First-principles data

At the r²SCAN-D4//ωB97X-D3(BJ) level, the reactant complex (RC) for the abstraction Zn(CH3)2(g) + O(g) → Zn(CH2)(CH3)(g) + OH(g) (multiplicity = 3) (remark: not checked against measurements; a structure keeps a stray imaginary mode) shows a 298 K enthalpy referenced to the isolated reactants of -105.2 kJ mol⁻¹. At the PBE0-D3(BJ)//ωB97X-D3(BJ) level, the complex of NbHF4 with GeH3F formed when NbF5 and GeH4 exchange ligands in the gas phase (S = 0) (remark: not checked against measurements) shows a 298 K enthalpy referenced to the isolated reactants of 70.9 kJ mol⁻¹. At the r²SCAN-D4//ωB97X-D3(BJ) level, the product complex (PC) for ReF6 + N2H4 → Re(NH2NH)F5 + HF (protolysis, gas phase) (spin-1/2 state) (remark: not checked against measurements; spin-contaminated; strong spin-orbit coupling is left out) shows a 298 K enthalpy referenced to the isolated reactants of -117.3 kJ mol⁻¹. According to r²SCAN-D4//ωB97X-D3(BJ), the SnCl2···SiCl2 reactant complex on the gas-phase insertion pathway to Sn(SiCl3)Cl (S = 0) (remark: not checked against measurements) has a 298 K enthalpy referenced to the isolated reactants of -73.6 kJ mol⁻¹. According to ωB97M-V//ωB97X-D3(BJ), an intermediate structure along the reaction coordinate for gas-phase BCl3 addition to OsO4 yielding OsO3(BCl2O)Cl (spin multiplicity 1, containing both the breaking and the forming bonds) (remark: not checked against measurements) has a 298 K enthalpy referenced to the isolated reactants of 30.2 kJ mol⁻¹. At the PW6B95-D3(BJ)//ωB97X-D3(BJ) level, the product complex of the gas-phase protolysis Ta((CH3)3CN)(N(CH3)2)3 + CH3CH(CH3)OH → Ta(CH3CH(CH3)O)((CH3)3CN)(N(CH3)2)2 + HN(CH3)2 (S = 0) (remark: not checked against measurements) shows a 298 K enthalpy referenced to the isolated reactants of -115.6 kJ mol⁻¹. At the PW6B95-D3(BJ)//ωB97X-D3(BJ) level, the product complex of the gas-phase protolysis GeCl2(NH2)2 + NH3 → GeCl(NH2)3 + HCl (singlet) (remark: not checked against measurements) shows a 298 K enthalpy referenced to the isolated reactants of 27.4 kJ mol⁻¹. At the PW6B95-D3(BJ)//ωB97X-D3(BJ) level, the reactant complex of the gas-phase protolysis Ga(C2H5)2(OH) + H2O → Ga(C2H5)(OH)2 + C2H6 (singlet) (remark: not checked against measurements) shows a 298 K enthalpy referenced to the isolated reactants of -48.2 kJ mol⁻¹. According to r²SCAN-D4//ωB97X-D3(BJ), an intermediate in the gas-phase ligand-exchange reaction RhH2F4 + AlH3 → RhH3F3 + AlH2F (quartet state, no reacting bonds besides the old Rh-F and the new Al-F) (remark: not checked against measurements; a species has a lower, rearranged form; a species is a high-lying quartet, not what would really form) has a 298 K enthalpy referenced to the isolated reactants of -174.0 kJ mol⁻¹. According to PBE0-D3(BJ)//ωB97X-D3(BJ), the reactant complex of the gas-phase abstraction Ru(dmbd)(CO)3 + O → Ru(CH3C(CH2)C(CH2)CH2)(CO)3 + OH (triplet; dmbd: 2,3-dimethylbutadiene) (remark: not checked against measurements) has a 298 K enthalpy referenced to the isolated reactants of -97.4 kJ mol⁻¹. At the PBE0-D3(BJ)//ωB97X-D3(BJ) level, the reactant complex of the gas-phase addition MoOCl4 + SiH3N(CH3)2 → Mo(N(CH3)2)(SiH3O)Cl4 (singlet) (remark: not checked against measurements) shows a 298 K enthalpy referenced to the isolated reactants of -30.5 kJ mol⁻¹. At the r²SCAN-D4//ωB97X-D3(BJ) level, the product complex of the gas-phase protolysis MnCp2 + HCOOH → Mn(HCOO)Cp + CpH (sextet) (remark: not checked against measurements; a ground state's spin is unsure) shows a 298 K enthalpy referenced to the isolated reactants of -76.4 kJ mol⁻¹. According to r²SCAN-D4//ωB97X-D3(BJ), the Rh(CH2CHCH2)(CO)···HF precursor complex on the gas-phase oxidative-addition pathway to RhH(CH2CHCH2)F(CO) (S = 0) (remark: not checked against measurements) has a 298 K enthalpy referenced to the isolated reactants of -39.2 kJ mol⁻¹. According to ωB97M-V//ωB97X-D3(BJ), the Co(CO)3···CH4 precursor complex on the gas-phase oxidative-addition pathway to CoH(CH3)(CO)3 (spin-1/2 state) (remark: not checked against measurements) has a 298 K enthalpy referenced to the isolated reactants of 4.4 kJ mol⁻¹. At the r²SCAN-D4//ωB97X-D3(BJ) level, the product complex (PC) for Ni(CH2CHCH2)2 + HBr → Ni(CH2CHCH2)Br + CH3CHCH2 (protolysis, gas phase) (S = 0) (remark: not checked against measurements) shows a 298 K enthalpy referenced to the isolated reactants of -127.8 kJ mol⁻¹. At the ωB97M-V//ωB97X-D3(BJ) level, the reactant-side complex (gas-phase ligand exchange, GaH(C2H5)2 + AlH3 → GaH2(C2H5) + AlH2(C2H5)) (S = 0) (remark: not checked against measurements) shows a 298 K enthalpy referenced to the isolated reactants of -124.1 kJ mol⁻¹. According to PW6B95-D3(BJ)//ωB97X-D3(BJ), the reactant complex of the gas-phase abstraction SiH(N(CH3)2)3 + Cl → SiH(N(CH2)(CH3))(N(CH3)2)2 + HCl (doublet) (remark: not checked against measurements) has a 298 K enthalpy referenced to the isolated reactants of -96.6 kJ mol⁻¹. According to ωB97M-V//ωB97X-D3(BJ), the product complex of the gas-phase ligand exchange WH2Br3 + AlH3 → WH3Br2 + AlH2Br (doublet) (remark: not checked against measurements; strong spin-orbit coupling is left out) has a 298 K enthalpy referenced to the isolated reactants of -190.9 kJ mol⁻¹. At the ωB97M-V//ωB97X-D3(BJ) level, an intermediate of the gas-phase reaction Hf(N(CH3)2)4 + Si(NH2)4 → Hf(N(CH3)2)3(NH2) + Si(NH2)3(N(CH3)2) (singlet, with both the old and the new bonds; second reactant: a molecular model of an amino group; surface modeled: silicon nitride) (remark: not checked against measurements) shows a 298 K enthalpy referenced to the isolated reactants of -79.4 kJ mol⁻¹. At the PBE0-D3(BJ)//ωB97X-D3(BJ) level, the reactant-side complex (gas-phase ligand exchange, RhHF5 + AlH3 → RhH2F4 + AlH2F) (quartet state) (remark: not checked against measurements; a species has a lower, rearranged form) shows a 298 K enthalpy referenced to the isolated reactants of -383.8 kJ mol⁻¹. At the PW6B95-D3(BJ)//ωB97X-D3(BJ) level, the reactant complex of the gas-phase abstraction Ru(PhEt)(chd) + F → Ru(cyclo[C(CHCH3)CHCHCHCHCH])(chd) + HF (doublet; PhEt: ethylbenzene, chd: 1,3-cyclohexadiene) (remark: not checked against measurements) shows a 298 K enthalpy referenced to the isolated reactants of -238.9 kJ mol⁻¹. At the r²SCAN-D4//ωB97X-D3(BJ) level, the reactant complex of the gas-phase addition W((CH3)3CN)2(N(CH3)2)2 + N2H4 → W((CH3)3CNH)((CH3)3CN)(N(CH3)2)2(NH2NH) (singlet) (remark: not checked against measurements) shows a 298 K enthalpy referenced to the isolated reactants of -25.3 kJ mol⁻¹. According to r²SCAN-D4//ωB97X-D3(BJ), the prereaction complex for gas-phase formation of WO2(CH3O)2 and HCl from WO2(CH3O)Cl and CH3OH by protonolysis (S = 0) (remark: not checked against measurements) has a 298 K enthalpy referenced to the isolated reactants of -56.4 kJ mol⁻¹. According to PBE0-D3(BJ)//ωB97X-D3(BJ), the product complex of the gas-phase protolysis WH2Cp2 + HBr → WH2CpBr + CpH (S = 0) (remark: not checked against measurements) has a 298 K enthalpy referenced to the isolated reactants of -25.8 kJ mol⁻¹. According to ωB97M-V//ωB97X-D3(BJ), the complex of SiI2(CH3)2 with AlH(CH3)2 formed when SiHI2CH3 and Al(CH3)3 exchange ligands in the gas phase (S = 0) (remark: not checked against measurements) has a 298 K enthalpy referenced to the isolated reactants of -49.8 kJ mol⁻¹. At the PW6B95-D3(BJ)//ωB97X-D3(BJ) level, the reactant-side complex (gas-phase ligand exchange, TaH3Br2 + BH3 → TaH4Br + BH2Br) (S = 0) (remark: not checked against measurements) shows a 298 K enthalpy referenced to the isolated reactants of -218.2 kJ mol⁻¹. At the PBE0-D3(BJ)//ωB97X-D3(BJ) level, the product complex (PC) for SiH2I2 + CH3C(O)OH → SiH2IOC(CH3)(O) + HI (protolysis, gas phase) (S = 0) (remark: not checked against measurements) shows a 298 K enthalpy referenced to the isolated reactants of -9.9 kJ mol⁻¹. According to PW6B95-D3(BJ)//ωB97X-D3(BJ), the reactant complex of the gas-phase silylation Ni(tmeda)Cl2 + SiH2Cl2 → Ni(SiHCl2)(tmeda)Cl + HCl (triplet; tmeda: tetramethylethylenediamine) (remark: not checked against measurements) has a 298 K enthalpy referenced to the isolated reactants of -28.3 kJ mol⁻¹. According to ωB97M-V//ωB97X-D3(BJ), the product complex of the gas-phase ligand exchange MoCp2Cl2 + BH3 → MoHCp2Cl + BH2Cl (S = 0) (remark: not checked against measurements) has a 298 K enthalpy referenced to the isolated reactants of -113.9 kJ mol⁻¹. According to r²SCAN-D4//ωB97X-D3(BJ), the product complex of the gas-phase abstraction Al(CH3CH(CH3)O)(CH3)2 + NH2 → Al(CH3C(CH3)O)(CH3)2 + NH3 (doublet) (remark: not checked against measurements) has a 298 K enthalpy referenced to the isolated reactants of -176.2 kJ mol⁻¹. According to r²SCAN-D4//ωB97X-D3(BJ), an intermediate (IM) formed from WF6 and GeH2 en route to the insertion product W(GeH2F)F5 in the gas phase (spin multiplicity 1, containing both the breaking and the forming bonds) (remark: not checked against measurements) has a 298 K enthalpy referenced to the isolated reactants of -67.0 kJ mol⁻¹. At the PW6B95-D3(BJ)//ωB97X-D3(BJ) level, the prereaction complex for gas-phase formation of Ta(CH3O)(OH)4 and CH3OH from Ta(CH3O)2(OH)3 and H2O by protonolysis (S = 0) (remark: not checked against measurements) shows a 298 K enthalpy referenced to the isolated reactants of -38.0 kJ mol⁻¹.